Relaxed structures from a DFT study of Sr on Hf's site next to W on Hf's site in HfZrO4 (Pc); polar orthorhombic phase, Hf and Zr in alternate (001) planes

They can include metastable forms, forms that only their symmetry keeps from distorting, and reference structures, such as a clean host or a free molecule. Many lattices were held, and may come from another functional. Learned potentials proposed many of the starting structures, and made any amorphous part.

A supercell with the defect (22 Hf, 96 O, 1 Sr, 1 W and 24 Zr atoms, charge +1, net moment 1 μB), relaxed in HSE06:
144
Lattice="-5.2731 -10.1022 5.0861 -5.25 5.0511 -10.1482 5.2808 -5.0511 -10.1641" pbc="T T T"
Zr -0.141 -1.181 -17.776
O -1.499 -4.954 -16.419
O -1.38 0.188 -16.449
O -0.726 -2.233 -15.976
W -2.374 -6.196 -15.225
Hf 0.244 -3.83 -15.213
Hf -2.431 -1.165 -15.22
O -3.665 -5.275 -14.081
O -1.151 -4.878 -13.995
O -3.811 -0.19 -13.955
O -1.182 0.187 -13.947
O -1.946 -7.173 -13.613
O -4.532 -2.924 -13.419
O 0.724 -2.861 -13.431
O -1.903 -2.179 -13.433
O -4.466 -7.866 -13.094
Zr -0.1 -6.218 -12.701
Zr 2.5 -3.874 -12.712
Zr -2.741 -3.845 -12.675
Zr -0.141 -1.16 -12.678
Zr -2.782 1.199 -12.661
Zr -2.799 -8.939 -12.645
Zr -5.464 -6.253 -12.61
O 3.749 -4.989 -11.505
O -4.029 -10.295 -11.373
O -1.392 -9.929 -11.409
O -4.027 -5.23 -11.446
O 1.187 -5.209 -11.424
O -1.406 -4.876 -11.431
O -4.029 -0.186 -11.4
O -1.395 0.194 -11.4
O -0.749 -7.267 -10.962
O -3.338 -2.857 -10.877
O 1.976 -2.862 -10.872
O -5.969 -2.212 -10.883
O -0.707 -2.199 -10.891
O -5.988 -7.229 -10.806
O -3.329 2.176 -10.827
O -3.299 -7.954 -10.735
Hf 0.189 -8.913 -10.206
Hf -5.07 -3.884 -10.157
Hf 0.182 -3.872 -10.153
Hf -2.444 -11.268 -10.143
Hf -5.076 -8.929 -10.138
Hf -2.446 -6.226 -10.148
Hf 2.809 -6.238 -10.146
Hf -2.437 -1.168 -10.146
Hf -5.068 1.182 -10.123
O -3.832 -10.288 -8.857
O -1.207 -9.878 -8.911
O 1.376 -5.261 -8.901
O -3.836 -5.234 -8.903
O -6.464 -4.87 -8.877
O -1.204 -4.864 -8.9
O -3.82 -0.204 -8.877
O -1.191 0.177 -8.889
O 3.92 -4.98 -8.795
O -6.44 0.161 -8.837
O -1.89 -12.28 -8.364
O 0.697 -7.932 -8.379
O 3.356 -7.308 -8.387
O -4.557 -2.882 -8.351
O 0.738 -2.846 -8.389
O -1.919 -2.188 -8.36
O -4.571 -7.928 -8.302
O -7.2 -7.208 -8.309
O -1.925 -7.205 -8.335
O -7.154 -2.196 -8.345
O -4.554 2.164 -8.326
Zr -0.113 -11.232 -7.75
Zr -8.01 -3.93 -7.67
Zr -2.819 -8.882 -7.626
Zr 2.451 -8.9 -7.627
Zr -5.416 -6.224 -7.592
Zr -0.155 -6.236 -7.614
Zr -2.775 -3.874 -7.613
Zr 2.47 -3.92 -7.628
Zr -5.383 -1.207 -7.61
Zr -0.158 -1.185 -7.605
Zr -2.785 1.192 -7.616
O 1.249 -10.262 -6.363
O -9.144 -5.288 -6.404
O -4.053 -10.267 -6.299
O -1.388 -9.909 -6.314
O -4.018 -5.234 -6.335
O 1.225 -5.234 -6.335
O -1.401 -4.876 -6.332
O -6.62 -4.764 -6.312
O -4.076 -0.142 -6.334
O -1.416 0.182 -6.335
O -0.765 -11.843 -5.854
O -3.346 -7.911 -5.792
O 1.901 -7.884 -5.817
O -0.724 -7.279 -5.804
O -5.984 -7.201 -5.78
O 1.908 -2.859 -5.81
O -3.385 -2.825 -5.831
O -8.428 -2.547 -5.821
O -0.728 -2.212 -5.819
O -3.332 2.204 -5.781
O -5.956 -2.074 -5.667
Hf 0.194 -8.924 -5.075
Hf -7.735 -6.185 -5.059
Hf -2.443 -6.227 -5.068
Hf -5.061 -3.878 -5.052
Hf 0.187 -3.869 -5.06
Hf -2.435 -1.184 -5.068
Sr 0.079 -13.855 -5.049
Hf -2.568 -11.244 -5.003
Hf -5.105 -8.883 -5.048
O -3.855 -10.236 -3.766
O -1.192 -9.914 -3.787
O -3.824 -5.205 -3.828
O -1.181 -4.889 -3.809
O -6.464 -4.847 -3.797
O -3.808 -0.182 -3.811
O -1.181 0.177 -3.823
O -9.052 -5.283 -3.707
O -1.902 -12.332 -3.315
O -4.548 -7.893 -3.263
O -7.172 -7.244 -3.254
O -1.92 -7.22 -3.264
O -4.569 -2.867 -3.258
O 0.709 -2.865 -3.272
O -1.914 -2.209 -3.313
Zr -2.785 -8.886 -2.499
Zr -5.433 -6.226 -2.524
Zr -0.138 -6.244 -2.533
Zr -2.769 -3.868 -2.53
Zr -0.143 -1.168 -2.496
O -4.066 -10.275 -1.256
O -4.038 -5.231 -1.271
O -1.438 -9.923 -1.223
O -1.4 -4.874 -1.244
O -3.355 -7.903 -0.684
O -5.974 -7.227 -0.685
O -3.377 -2.849 -0.744
O -0.713 -2.204 -0.713
Hf -2.487 -11.3 0.02
Hf -5.104 -8.931 0.008
Hf -2.426 -6.235 0.014
O -3.847 -10.266 1.227
O -3.837 -5.226 1.23
O -4.557 -7.933 1.878
